Calculated properties

* ThRhSiH (P4/nmm): r2SCAN ε2 at 3 eV excluding the intraband (Drude) term 14, ε2 at 5 eV excluding the intraband (Drude) term 10
* ZrPt₂Ag (P4/mmm): r2SCAN ε2 at 3 eV excluding the intraband (Drude) term 15, ε2 at 5 eV excluding the intraband (Drude) term 13
* Ti6CoTe2 (P-62m): r2SCAN ε2 at 3 eV excluding the intraband (Drude) term 23, ε2 at 5 eV excluding the intraband (Drude) term 7.6
* LaCoC (P2₁/c): r2SCAN ε2 at 0.5 eV excluding the intraband (Drude) term 33, ε2 at 0.75 eV excluding the intraband (Drude) term 26, ε2 at 1 eV excluding the intraband (Drude) term 26, ε2 at 1.25 eV excluding the intraband (Drude) term 24, ε2 at 1.5 eV excluding the intraband (Drude) term 28, ε2 at 2 eV excluding the intraband (Drude) term 24
* WRhPt₂ (Pmmn): r2SCAN ε2 at 3 eV excluding the intraband (Drude) term 30, ε2 at 5 eV excluding the intraband (Drude) term 9.4
* CaAg₄In₂Ga (R3̄m): r2SCAN ε2 at 0.5 eV excluding the intraband (Drude) term 78, ε2 at 0.75 eV excluding the intraband (Drude) term 44, ε2 at 1 eV excluding the intraband (Drude) term 34, ε2 at 1.25 eV excluding the intraband (Drude) term 34, ε2 at 1.5 eV excluding the intraband (Drude) term 32, ε2 at 2 eV excluding the intraband (Drude) term 18
* CuBi (Pmma): r²SCAN+rVV10 ε2 at 3 eV excluding the intraband (Drude) term 19, ε2 at 5 eV excluding the intraband (Drude) term 7.9
* HoGa₂ (holmium digallide) (P6/mmm): r2SCAN ε2 at 3 eV excluding the intraband (Drude) term 14, ε2 at 5 eV excluding the intraband (Drude) term 10
* Sr₂Cu₄GeSb₃ (P4̄m2): r2SCAN ε2 at 3 eV excluding the intraband (Drude) term 16, ε2 at 5 eV excluding the intraband (Drude) term 7.3
* PdAgAu₂ (Fm3̄m): r2SCAN ε2 at 0.5 eV excluding the intraband (Drude) term 86, ε2 at 0.75 eV excluding the intraband (Drude) term 21, ε2 at 1 eV excluding the intraband (Drude) term 11, ε2 at 1.25 eV excluding the intraband (Drude) term 12, ε2 at 1.5 eV excluding the intraband (Drude) term 12, ε2 at 2 eV excluding the intraband (Drude) term 13
* TiIrPdCu (F4̄3m): r2SCAN ε2 at 0.5 eV excluding the intraband (Drude) term 86, ε2 at 0.75 eV excluding the intraband (Drude) term 67, ε2 at 1 eV excluding the intraband (Drude) term 56, ε2 at 1.25 eV excluding the intraband (Drude) term 45, ε2 at 1.5 eV excluding the intraband (Drude) term 30, ε2 at 2 eV excluding the intraband (Drude) term 20
* La₂Pd₄CuP₃ (P4̄m2): r2SCAN ε2 at 0.5 eV excluding the intraband (Drude) term 54, ε2 at 0.75 eV excluding the intraband (Drude) term 34, ε2 at 1 eV excluding the intraband (Drude) term 21, ε2 at 1.25 eV excluding the intraband (Drude) term 13, ε2 at 1.5 eV excluding the intraband (Drude) term 17, ε2 at 2 eV excluding the intraband (Drude) term 12
* Mg7In (I4/mmm): r2SCAN ε2 at 0.5 eV excluding the intraband (Drude) term 160, ε2 at 0.75 eV excluding the intraband (Drude) term 85, ε2 at 1 eV excluding the intraband (Drude) term 52, ε2 at 1.25 eV excluding the intraband (Drude) term 41, ε2 at 1.5 eV excluding the intraband (Drude) term 28, ε2 at 2 eV excluding the intraband (Drude) term 10
* Y₂Cu₃In (Fmmm): r2SCAN ε2 at 3 eV excluding the intraband (Drude) term 6.3, ε2 at 5 eV excluding the intraband (Drude) term 6.6
* Mg₂Pt₃Si₂ (R3m): r2SCAN ε2 at 3 eV excluding the intraband (Drude) term 7.8, ε2 at 5 eV excluding the intraband (Drude) term 7.0
* Y₆GaP₂S₃ (C2/m): r2SCAN ε2 at 3 eV excluding the intraband (Drude) term 6.8, ε2 at 5 eV excluding the intraband (Drude) term 6.9